First-principles data

HSE run on monoclinic HfO2 (space group P21/c), Br on O's site, charge 0, spin 1/2, on the O site with 3 Hf at a mean 2.08 Å, about C1 symmetry, nucleus: Hf with 7 O at 2.05 to 2.26 Å, 5.48 Å from the atom with the most spin (remark: hardly checked against measurements for such a metal; the orbital term is left out, and may be large; the isotropic part lacks core polarization) finished: principal ¹⁷⁷Hf hyperfine value (smallest in size) = 10.9 MHz, principal ¹⁷⁷Hf hyperfine value (middle in size) = 11.5 MHz, principal ¹⁷⁷Hf hyperfine value (largest in size) = 11.8 MHz